crystal & space group & case & functional & remark & result \\
\hline
(11-20) AuCu$_{2}$Sn$_{3}$ surface & R-3 & 7.3 Å thick film & r2SCAN & - & electronic density of states near the Fermi level (within about 0.2 eV) 0.515 states/eV per atom \\
(100) BiNiTe surface & Pmn2$_{1}$ & 11.9 Å thick film & PBEsol & - & electronic density of states near the Fermi level (within about 0.2 eV) 0.618 states/eV per atom \\
(001) Pd$_{12}$W surface & Im-3 & 3.7 Å thick film & HSEsol & - & electronic density of states near the Fermi level (within about 0.2 eV) 0.381 states/eV per atom \\
(110) MoSbTi$_{2}$ surface & P4/mmm & 4.8 Å thick film & HSE06 & - & electronic density of states near the Fermi level (within about 0.2 eV) 0.868 states/eV per atom \\
(100) AgAuZr$_{6}$ surface & I4/mmm & 4.5 Å thick film & HSE06 & - & electronic density of states near the Fermi level (within about 0.2 eV) 0.744 states/eV per atom \\
Nb3Pd & - & (010) film, about 9 Å thick ({110} on the underlying cubic axes), with Zr for the outermost Nb & r2SCAN & - & electronic density of states near the Fermi level (within about 0.2 eV) 1.167 states/eV per atom \\
CoFeZn & I4mm & - & PBEsol & - & electronic density of states near the Fermi level (within about 0.2 eV) 0.801 states/eV per atom; average v$_{F}$ 2.906 10⁵ m/s; spin polarization near E$_{F}$ -48.94 %; G$_{Hill}$ 60.63 GPa; isotropic Young's modulus in the Voigt–Reuss–Hill (VRH) scheme 161.8 GPa; elastic stiffness constant C$_{11}$ 185.7 GPa \\
(100) ordered Zr$_{0.5}$Ti$_{1.5}$Ge surface & I4mm & 3.7 Å thick film & HSE06 & - & electronic density of states near the Fermi level (within about 0.2 eV) 0.693 states/eV per atom \\
(110) AsCaIn surface & P4/nmm & 11.7 Å thick film & HSE06 & - & electronic density of states near the Fermi level (within about 0.2 eV) 0.201 states/eV per atom \\
(001) Bi$_{5}$Se$_{8}$ surface & F-43m & 6.0 Å thick film & r2SCAN & - & electronic density of states near the Fermi level (within about 0.2 eV) 0.401 states/eV per atom \\
HfTa2C2 & Immm & (010) surface, 6.5 Å film & vdW-DF3-opt1 & - & electronic density of states near the Fermi level (within about 0.2 eV) 0.468 states/eV per atom \\
Sc2NiAg & P4/mmm & (110) surface, 9.0 Å film & r2SCAN & - & electronic density of states near the Fermi level (within about 0.2 eV) 0.829 states/eV per atom \\
NiAl12 & Im-3 & (001) surface, 7.5 Å film & HSE06 & doubtful & electronic density of states near the Fermi level (within about 0.2 eV) 0.303 states/eV per atom \\
(001) MnPRh surface & Pnma & 3.5 Å thick film & HSE06 & - & electronic density of states near the Fermi level (within about 0.2 eV) 0.249 states/eV per atom; spin polarization near E$_{F}$ -20.00 %; maximum atom-resolved spin moment 4.261 μB \\
monoclinic ZrReSe$_4$ & #12 & two-dimensional (2D) nanosheet, 2L & LDA & doubtful: the cells may differ in a second way, such as a distortion that only some of them made, so their differences needn't come from the stated change & electronic density of states near the Fermi level (within about 0.2 eV) 0.422 states/eV per atom \\
TaRh2Ni & I4/mmm & (100) surface, 3.9 Å film & r2SCAN & - & electronic density of states near the Fermi level (within about 0.2 eV) 0.777 states/eV per atom \\
Co$_{3}$FeGa$_{2}$ & P4/mmm & - & r2SCAN & - & electronic density of states near the Fermi level (within about 0.2 eV) 0.316 states/eV per atom; spin polarization near E$_{F}$ 5.80 %; maximum atom-resolved spin moment 2.993 μB \\
FeRhCu2 & I-4m2 & - & HSEsol & - & electronic density of states near the Fermi level (within about 0.2 eV) 0.310 states/eV per atom; spin polarization near E$_{F}$ -32.41 %; maximum atom-resolved spin moment 3.601 μB \\
AuCuLa$_{2}$ & Pmn2$_{1}$ & - & TM & - & electronic density of states near the Fermi level (within about 0.2 eV) 0.723 states/eV per atom \\
AgBaGe$_{2}$Mg & I-4m2 & - & r²SCAN+SOC & - & electronic density of states near the Fermi level (within about 0.2 eV) 0.255 states/eV per atom \\
(110) SbTaTi$_{2}$ surface & P4/mmm & 7.3 Å thick film & r2SCAN & - & electronic density of states near the Fermi level (within about 0.2 eV) 1.096 states/eV per atom \\
BIr & - & (11-20)-oriented film, ~14 Å thick, outermost Ir replaced by Ni & vdW-DF2 & - & electronic density of states near the Fermi level (within about 0.2 eV) 0.326 states/eV per atom \\
(10-11) Ni$_{7}$Ti$_{6}$ surface & R-3m & 4.0 Å thick film & r2SCAN & - & electronic density of states near the Fermi level (within about 0.2 eV) 1.339 states/eV per atom \\
(010) Co$_{2}$La$_{2}$Mg surface & Immm & 8.6 Å thick film & r²SCAN+rVV10 & - & electronic density of states near the Fermi level (within about 0.2 eV) 1.107 states/eV per atom \\
La2Ni2Ga & P4/mbm & (100) surface, 3.6 Å film & LDA & doubtful & electronic density of states near the Fermi level (within about 0.2 eV) 0.791 states/eV per atom \\
MgSc2Au4In & R-3m & (11-20) surface, 11.7 Å film & r²SCAN+SOC & - & electronic density of states near the Fermi level (within about 0.2 eV) 0.489 states/eV per atom \\
(110) CoNb$_{2}$Rh surface & P4/mmm & 5.9 Å thick film & PBEsol & - & electronic density of states near the Fermi level (within about 0.2 eV) 1.216 states/eV per atom \\
(001) CoCu$_{2}$ surface & I4/mmm & 11.0 Å thick film & r2SCAN & - & electronic density of states near the Fermi level (within about 0.2 eV) 0.711 states/eV per atom; spin polarization near E$_{F}$ -58.18 %; maximum atom-resolved spin moment 1.882 μB \\
(100) Cu$_{4}$Pt$_{5}$ surface & I4/mmm & 12.1 Å thick film & LDA & - & electronic density of states near the Fermi level (within about 0.2 eV) 1.007 states/eV per atom \\
TiCo4Ge6 & I-42m & (100) surface, 9.1 Å film & r2SCAN & - & electronic density of states near the Fermi level (within about 0.2 eV) 0.407 states/eV per atom; spin polarization near E$_{F}$ 8.87 %; maximum atom-resolved spin moment 1.682 μB \\
PdTi$_{5}$ & P4/mmm & - & HSE12s & - & electronic density of states near the Fermi level (within about 0.2 eV) 0.720 states/eV per atom \\
La2Al2Se & R-3m & (10-11) surface, 14.9 Å film & r2SCAN & - & electronic density of states near the Fermi level (within about 0.2 eV) 0.516 states/eV per atom \\